Computed values

formula  system  theory  ²⁷Al quadrupolar coupling constant [MHz]  spin density integrated over the atom's Voronoi cell [electrons]
w-AlN  Zn-for-Al substitution (Zn_Al), charge +1, spin 1, about Cs symmetry, nucleus: Al with 4 N at 1.87 to 1.93 Å, 1.93 Å from the atom with the most spin  DD-PBE0 on HSE06 geometries  6.87  0.000
sapphire (Al2O3)  vacancy-Zn pair (Vac_Al–Zn_Al), charge -2, spin 1, about C1 symmetry, nucleus: Al with 6 O at 1.83 to 1.96 Å, 4.66 Å from the atom with the most spin  DD-PBE0 on HSE06 geometries  -2.88  -0.004